A surface Rh atom (bonded to H and 9 Rh, and to S of the adsorbate; 0.1 Å above the adsorbate-free surface's top heavy atom; one of 2 alike) beside reacted H2S (split into S (on Rh) and 2 × H (on Rh)) on pristine rhodium (111) substrate (coverage 1.01 × 10¹⁴ cm⁻²) was studied in PBEsol ΔSCF on r2SCAN+rVV10 geometries (remark: other products may be lower), where its rhodium 3d5/2 electron binding energy below the Fermi level after calibration against a single experimental peak equals 307.10 eV and its Rh 3d5/2 chemical shift referenced to the substrate's own Rh 3d5/2 line equals -0.12 eV.